Formula  Space group  System  experiment  Functional  Remark  Result
orthorhombic CaO$_{4}$Br$_{2}$  Ccce  -  -  r2SCAN+D3(BJ)  -  calculated smallest valence-to-conduction band gap at the same k-point 2.247 eV
TaPt  Cmcm  +3% biaxial strain in the (010) plane  -  HSE06  without LO-TO splitting  top zone-centre optical mode 166 cm^-1
hexagonal Nb$_{2}$ZnC  P6$_{3}$/mmc  -  -  HSE06  -  volume per atom 14.5 Å³/atom
tetragonal Cu$_{3}$AgCl$_{4}$  I$\bar{4}$2m  (001) biaxial strain, ε = -0.8%  -  HSE06  -  lowest zone-center optical phonon frequency (negative if imaginary) 34.88 cm^-1
tetragonal PtAu$_{2}$Al  I$\bar{4}$m2  -  -  r2SCAN  without LO-TO splitting  top zone-centre optical mode 176 cm^-1
tetragonal ordered Hg$_{0.25}$Cd$_{0.75}$Te  I$\bar{4}$2m  -  Hg0.25Cd0.75Te (alloy, F-43m): optical gap 1.03 eV (film, electrodeposited, annealed at 300 C, optical absorption)  HISS+SOC  -  calculated smallest valence-to-conduction band gap at the same k-point 1.079 eV
orthorhombic SrGa$_{2}$Al$_{4}$  Cmmm  -  -  LDA  -  volume per atom 19.1 Å³/atom
rhombohedral CoIrSi$_{4}$  R$\bar{3}$m  -  -  r2SCAN  -  resistivity ρ at 300 K 24.3 μΩ·cm
Li2MgCdBi2  P-4m2  -  -  HSE06  -  calculated energy band gap 0.32 eV
orthorhombic Cd$_{2}$HgS$_{2}$Te  Imm2  -  -  LDA  -  volume per atom 26.7 Å³/atom
trigonal AlB$_{2}$N$_{3}$  P3m1  at a pressure of 5 GPa  -  PET-OMat-S (machine-learned potential)  -  orientation-averaged phonon thermal conductivity at 300 K 114.3 W/m-K; basal-plane (⊥ c) lattice thermal conductivity at T = 300 K 129.8 W/m-K; c-axis lattice thermal conductivity at 300 K 83.40 W/m-K; mean κ$_{lat}$ of the monoisotopic crystal at T = 300 K 122.5 W/m-K
orthorhombic PtSbSe  Pmn2$_{1}$  -  -  BEEF-vdW  -  density of electronic states g(E) within roughly 0.2 eV on either side of the Fermi level 0.508 states/eV per atom